| formula | symmetry | system | theory | remark | result |
|---|---|---|---|---|---|
| AsK4MgP | R3m | - | DFT-r2SCAN | - | ρ_calc 1.802 g/cm^3; mean nearest-neighbor separation 2.941 angstrom; cell length a 5.780 angstrom; c lattice constant 27.38 angstrom; mean distance between the magnesium site and the 2 closest atoms 2.416 angstrom |
| Hf4Ni4TlInSb2 | I-4 | - | DFT-r2SCAN | - | hole effective mass (harmonic mean over directions) 0.518 m₀ |
| Mo2S8TiZr | P-6m2 | - | rev-vdW-DF2 | - | formation enthalpy -1.17 eV per atom |
| BaNbO6SrY | I-4 | - | DFT-r2SCAN | - | formation enthalpy -3.44 eV per atom |
| T′-phase CuLa2O4 | - | - | DFT-PBEsol | - | formation enthalpy -2.73 eV per atom |
| Au3CuZr2 | P4mm | - | MACE-MPA-0 (machine-learned potential) | - | K0 139 GPa |
| AgCr6Se8 | R-3 | fixed Mo6AgSe8 cell | PBEsol+DMFT | - | largest paramagnetic-state d-shell local moment at long times 0.420 Bohr magnetons; instantaneous d-shell moment (maximum over sites) 2.003 Bohr magnetons; QP mass enhancement 1.454 |
| AsRhTh | F-43m | - | DFT-r2SCAN | - | cell length a 6.496 angstrom; ρ_calc 9.931 g/cm^3; mean nearest-neighbor separation 2.813 angstrom |
| CsFe2Sb2 | I4/mmm | - | PBEsol+DMFT | - | largest paramagnetic-state d-shell local moment at long times 1.821 Bohr magnetons; instantaneous d-shell moment (maximum over sites) 2.335 Bohr magnetons |
| VBr3 | - | sheet | DFT-HSE06 | - | net magnetization 0.50 Bohr magnetons per atom |
| Ca2LaTaO6 | P21/c | - | DFT-r2SCAN | - | mean distance between the tantalum site and the 6 closest atoms 2.006 angstrom |
| CuF6Rh | Cm | - | OFR2 | - | density of states within about 0.4 eV of the Fermi energy 0.503 states/eV per atom; spin polarisation of the electronic states near the Fermi level -45.22 %; largest atomic spin magnetic moment 0.956 Bohr magnetons |
| BaPd2 | P6/mmm | - | DFT-PBEsol | - | lowest zone-centre optic mode frequency (negative when imaginary) 71.82 cm^-1 |
| higher manganese silicide Mn4Si7 | - | - | DFT-HSE06 | doubtful | hole effective mass (harmonic mean over directions) 1.819 m₀ |
| MoS6TiV | P3m1 | - | r2SCAN+D3(BJ) | doubtful: the average over energy may be far from the value at the Fermi level itself, and can even change the other way | density of states within about 0.2 eV of the Fermi energy 0.254 states/eV per atom |
| AsAu2Rb | Cmcm | - | DFT (LDA) | - | cell volume per atom 28.3 A^3/atom |